[DFT (r2SCAN)] orthorhombic Rh5Nb2Si in Pbam, no. 55: ΔH_f = -0.7 eV/atom